rev-vdW-DF2 gives atomic oxygen on the (211) surface of rhodium precovered with 1.7 ethylcyclopentadienyl groups per square nanometer (1.78 nm² cell) a net Bader charge on the adsorbate of -0.75 e, a work function change on adsorption of 0.14 eV and a highest harmonic wavenumber of the adsorbate of 532 cm-1.
rev-vdW-DF2 gives Mo(N(CH3)2)4 adsorbed on Si-terminated tetragonal MoSi2(112) precovered with 4.8 I per nm² (1.65 nm² cell) (remark: includes a transfer of charge that depends on the cell, and is probably overstated) a net Bader charge on the adsorbate of 0.65 e, a work function change on adsorption of -1.96 eV and a highest harmonic wavenumber of the adsorbate of 3044 cm-1.
rev-vdW-DF2 predicts that atomic O adsorbed on Ru(10-15) precovered with 2.2 tmm per nm² (1.35 nm² cell, tmm: trimethylenemethane) (remark: the layer rearranges into a lower form than its reference; the search may have missed a lower arrangement of the layer) has a net Bader charge on the adsorbate of -0.84 e, a work function change on adsorption of 0.14 eV and a highest harmonic wavenumber of the adsorbate of 552 cm-1.
rev-vdW-DF2 predicts that Co(iPr-amd)2 adsorbed on Co/Si-terminated CoSi(100) precovered with 14.1 Si per nm² (1.56 nm² cell, iPr-amd: N,N'-diisopropylacetamidinate) has a net Bader charge on the adsorbate of -0.22 e, a work function change on adsorption of -0.97 eV and a highest harmonic wavenumber of the adsorbate of 3088 cm-1.
rev-vdW-DF2 predicts that SiH$_3$SiH$_2$SiH$_2$/NbSi$_2$(10$\bar{1}$2) (Si termination, CH$_3$O precoverage 7.8 nm⁻²) (1.53 nm² cell) (remark: the surface itself rearranges; the layer rearranges into a higher form than its reference, and a lower one may exist) has a net Bader charge on the adsorbate of -0.64 e, a work function change on adsorption of 0.32 eV and a highest harmonic wavenumber of the adsorbate of 2174 cm-1.
rev-vdW-DF2 gives MoOCl$_4$ on Mo(321) with 7.2 preadsorbed Cl atoms per nm² (1.11 nm² cell) (remark: an adsorbed state may be short-lived; it may split as it lands) a net Bader charge on the adsorbate of -1.90 e, a work function change on adsorption of 0.38 eV and a highest harmonic wavenumber of the adsorbate of 636 cm-1.
rev-vdW-DF2 gives N atom adsorbed on Ir(211) at a NH precoverage of 9.1 nm⁻² (1.09 nm² cell) a net Bader charge on the adsorbate of -0.75 e, a work function change on adsorption of 0.34 eV and a highest harmonic wavenumber of the adsorbate of 555 cm-1.